Simulation summary

ordered AlP₀.₇₅As₀.₂₅ (Cm, No. 8), (001) plane strained biaxially by +2.4% by GFN1-xTB (tight binding) => energy relative to the unstrained cell 8.504 meV/atom, mean in-plane stress, positive in tension 2.558 GPa
Bi₂VAsO₈ (I4̄, No. 82), (110) plane strained biaxially by +1.6% by PET-OMat-S (machine-learned potential) => energy relative to the unstrained cell 3.972 meV/atom, mean in-plane stress, positive in tension 2.981 GPa
FeNiB₂ (Pmc2₁, No. 26), uniaxial strain ε = +1.6% along [010] by DFT (PBEsol) => energy relative to the unstrained cell 2.313 meV/atom, uniaxial stress, positive in tension 5.939 GPa
As2O5 (Fdd2), +2.4% biaxial strain in the (100) plane by DFT (PBEsol) => energy relative to the unstrained cell 1.716 meV/atom, mean in-plane stress, positive in tension 0.952 GPa
InAlO₃ (R32, No. 155), (0001) plane strained biaxially by +1% by revPBE+D3(BJ) => energy relative to the unstrained cell 2.849 meV/atom, mean in-plane stress, positive in tension 4.136 GPa
ordered GaAs₀.₆Sb₀.₄ (Cm, No. 8), -2.25% biaxial (001) strain at constant perpendicular cell length by PET-OMAD-S (machine-learned potential) => energy relative to the unstrained cell 10.97 meV/atom, mean in-plane stress, positive in tension -3.325 GPa
Hg₅Zn₃S₇Se (P3m1, No. 156), (112̄0) plane strained biaxially by -0.5% by PET-MAD-S 1.6 (machine-learned potential) => energy relative to the unstrained cell 0.310 meV/atom, mean in-plane stress, positive in tension -0.427 GPa
KYAg₁₀ (P6/mmm, No. 191), uniaxial strain ε = -0.8% along [11̄00] by PET-OMAD-S (machine-learned potential) => energy relative to the unstrained cell 0.329 meV/atom, uniaxial stress, positive in tension -0.650 GPa
titania (P6₂22, No. 180), +2% biaxial (101̄0) strain at constant perpendicular cell length by GFN1-xTB (tight binding) => energy relative to the unstrained cell 5.646 meV/atom, mean in-plane stress, positive in tension 2.571 GPa
ordered Hf₀.₅Zr₀.₅O₂ (P4̄m2, No. 115), [001]–[110] shear strain: +1.2% by AM05 => energy relative to the unstrained cell 0.165 meV/atom, shear stress 0.343 GPa
CoAgAl₂ (P4/mmm, No. 123), -3% biaxial (001) strain at constant perpendicular cell length by PET-OMat-S (machine-learned potential) => energy relative to the unstrained cell 24.50 meV/atom, mean in-plane stress, positive in tension -9.942 GPa
Ti₂Nb₂VN₅ (I4mm, No. 107), (100) plane strained biaxially by +1% by PET-OMat-S (machine-learned potential) => energy relative to the unstrained cell 2.908 meV/atom, mean in-plane stress, positive in tension 4.512 GPa
Ga₃Al₃P₅As (P3m1, No. 156), (0001) plane strained biaxially by +0.5% by GFN1-xTB (tight binding) => energy relative to the unstrained cell 0.492 meV/atom, mean in-plane stress, positive in tension 0.715 GPa
beta-quartz silicon dioxide, +3% biaxial (112̄0) strain at constant perpendicular cell length by DFT-LDA => energy relative to the unstrained cell 23.34 meV/atom, mean in-plane stress, positive in tension 8.968 GPa
InGa2AlO6 (Cm), +3% uniaxial strain along [010] by DFT (PBE) (remark: doubtful: it includes the strain energy of another functional's geometry) => energy relative to the unstrained cell 1.668 meV/atom
CdHgZn2S4 (Cm), -1% biaxial strain in the (100) plane by PET-MAD-S 1.6 (machine-learned potential) => energy relative to the unstrained cell 1.432 meV/atom, mean in-plane stress, positive in tension -1.029 GPa
HfWO4 (P21/c), +1% uniaxial strain along [010], other dimensions held by MACE-MPA-0 (machine-learned potential) => energy relative to the unstrained cell 0.832 meV/atom, uniaxial stress, positive in tension 2.131 GPa
Pt₃Se₄Te₂ (P3m1, No. 156), (0001) plane strained biaxially by +2% by rev-vdW-DF2 (remark: doubtful) => energy relative to the unstrained cell 8.566 meV/atom
ordered Ge₀.₂₅Si₀.₇₅O₂ (P321, No. 150), (0001) plane strained biaxially by +1% by DFT (PBEsol) => energy relative to the unstrained cell 0.413 meV/atom, mean in-plane stress, positive in tension 0.594 GPa
SnZnSi₂O₆ (C2/c, No. 15), (100) plane strained biaxially by +0.75% by DFT (PBEsol) => energy relative to the unstrained cell 0.448 meV/atom, mean in-plane stress, positive in tension 0.841 GPa
chromium diselenide (P6₃/mmc, No. 194), (0001) plane strained biaxially by -2% by rev-vdW-DF2 => energy relative to the unstrained cell 10.14 meV/atom, mean in-plane stress, positive in tension -4.402 GPa
KCO2 (Pbam), +1.5% shear strain between [010] and [001] by PET-OMat-S (machine-learned potential) => energy relative to the unstrained cell 0.070 meV/atom, shear stress 0.088 GPa
ordered In₀.₆₂₅Al₀.₃₇₅N (C2/m, No. 12), (010) plane strained biaxially by +0.5% by SevenNet-l3i5 (machine-learned potential) => energy relative to the unstrained cell 0.648 meV/atom, mean in-plane stress, positive in tension 1.822 GPa
HfSiC2 (P63mc), +1.5% biaxial strain in the (10-10) plane by DFT (PBEsol) => energy relative to the unstrained cell 5.613 meV/atom, mean in-plane stress, positive in tension 4.620 GPa